With r2SCAN+rVV10, we obtain for Ba<sub>3</sub>InP<sub>3</sub> (Cmce, No. 64) a Ba 5p electron count per atom (filled states) of 6.0, a band center ε_5p − E<sub>VBM</sub> of occupied Ba states of -12.99 eV, an In 5s electron count per atom (filled states) of 1.1, a band center ε_5s − E<sub>VBM</sub> of occupied In states of -6.06 eV, an In 5p electron count per atom (filled states) of 2.0 and a P 3p electron count per atom (filled states) of 4.6. With r²SCAN, we obtain for Li<sub>2</sub>CuH<sub>3</sub> (C2/c, No. 15) a Cu 3d electron count per atom (filled states) of 9.8, a band center ε_3d − E<sub>VBM</sub> of occupied Cu states of -2.51 eV, a H 1s electron count per atom (filled states) of 1.5 and a band center ε_1s − E<sub>VBM</sub> of occupied H states of -4.16 eV. Calculations on ScCuAg (P4/mmm) with r²SCAN yield a Sc 3d electron count per atom (filled states) of 2.0, a mean energy of the filled scandium 3d states measured from the Fermi level of -2.00 eV, a Cu 3d electron count per atom (filled states) of 9.7, a mean energy of the filled copper 3d states measured from the Fermi level of -3.04 eV, an Ag 4d electron count per atom (filled states) of 9.7 and a mean energy of the filled silver 4d states measured from the Fermi level of -5.48 eV. Calculations on Hf<sub>2</sub>CBi<sub>2</sub> (R-3m, No. 166) with r2SCAN+rVV10 yield a Hf 5d electron count per atom (filled states) of 2.9, a C 2p electron count per atom (filled states) of 3.3, a mean energy of the filled carbon 2p states measured from the Fermi level of -4.00 eV, a Bi 6s electron count per atom (filled states) of 1.8, a mean energy of the filled bismuth 6s states measured from the Fermi level of -10.97 eV and a Bi 6p electron count per atom (filled states) of 3.2. Calculations on TiTaAu (P4/nmm, No. 129) with r²SCAN yield a Ti 3d electron count per atom (filled states) of 2.9, a mean energy of the filled titanium 3d states measured from the Fermi level of -1.66 eV, a Ta 5d electron count per atom (filled states) of 4.1, a mean energy of the filled tantalum 5d states measured from the Fermi level of -1.70 eV, an Au 5d electron count per atom (filled states) of 9.6 and a mean energy of the filled gold 5d states measured from the Fermi level of -5.17 eV. With r²SCAN, we obtain for BaAu<sub>3</sub>In (Cmcm, No. 63) an In 5p electron count per atom (filled states) of 1.9 and a mean energy of the filled indium 5p states measured from the Fermi level of -3.59 eV. With r²SCAN, we obtain for Sr<sub>2</sub>Ir<sub>4</sub>SnGe<sub>3</sub> (P-4m2, No. 115) an Ir 5d electron count per atom (filled states) of 8.2, a mean energy of the filled iridium 5d states measured from the Fermi level of -2.88 eV, a Sn 5s electron count per atom (filled states) of 1.4, a mean energy of the filled tin 5s states measured from the Fermi level of -8.14 eV, a Sn 5p electron count per atom (filled states) of 2.6 and a mean energy of the filled tin 5p states measured from the Fermi level of -3.93 eV. With r2SCAN+rVV10, we obtain for Rb<sub>3</sub>Ca<sub>2</sub>PaTe<sub>6</sub> (C2/m, No. 12) a Rb 4p electron count per atom (filled states) of 6.0, a band center ε_4p − E<sub>VBM</sub> of occupied Rb states of -10.67 eV, a Pa 6d electron count per atom (filled states) of 2.8, a Pa 5f electron count per atom (filled states) of 1.7, a band center ε_5f − E<sub>VBM</sub> of occupied Pa states of -0.52 eV and a Te 5s electron count per atom (filled states) of 1.8.